| crystal | space group | functional | calculated energy gap [eV] |
|---|---|---|---|
| calcite-type ScBO3 | R-3c | r²SCAN+rVV10 | 4.84 |